Within r2SCAN on HSE06 geometries, substitutional Te on the As site next to a vacancy on the Ga sublattice in cubic gallium(III) arsenide (charge -1, spin 1/2, about Cs symmetry, nucleus: As with 4 Ga at 2.45 to 2.47 Å, 4.05 Å from the atom with the most spin) (remark: sensitive to the k-mesh; the isotropic part lacks core polarization; in a test radical the isotropic part was over 25% off the all-electron value) is found to have an A_iso(⁷⁵As) of 20.7 MHz and a ⁷⁵As dipolar hyperfine coupling A_dip (A∥ = A_iso + 2A_dip) of 15.0 MHz.